Computed values

Q: What does LDA give for a sulfur-on-nitrogen substitution (site 4 of 5) in Ga3In3N5As (Cm) (site fraction 1/15)?
A: The density of states within about 0.4 eV of the Fermi level is 0.109 states/eV per atom.

Task: estimate the r²SCAN+SOC result for a neutral C vacancy (site 3 of 3) in Hf5TiC6 (P-3m1) (36-atom cell).
Answer: density of states within about 0.4 eV of the Fermi level 0.121 states/eV per atom